First-principles data

- Cu4MnMgSi2S8 (Pm, #6): AM05+U (remark: doubtful: it includes the strain energy of another functional's geometry) mixing enthalpy with respect to Pmn21 MgCu2SiS4 and Pmn21 MnCu2SiS4 0.003 meV per atom